The (100) surface plane of CoGe₂NiSc [#119] (5.7 Å slab) was studied in PBEsol, where its density of states within about 0.2 eV of the Fermi level equals 0.778 states/eV per atom and its largest spin moment on one atom equals 0.000 μB.
Within HSE06, the (100) surface plane of Au₂Pd₅Zn₂ [#12] (11.2 Å slab) is found to have a density of states within about 0.2 eV of the Fermi level of 0.277 states/eV per atom.
Within r2SCAN, a (101) slab of CrW₂ (approximately 12 Å thick, {310} in cubic notation, with silicon replacing the outermost tungsten) is found to have a density of states within about 0.2 eV of the Fermi level of 0.525 states/eV per atom.
The (010) surface of BiMnSe3 [P21/m] (7.3 Å film) was studied in MS1, where its density of states within about 0.2 eV of the Fermi level equals 0.203 states/eV per atom, its spin polarisation near the Fermi level equals 20.74 % and its largest spin moment on one atom equals 3.608 μB.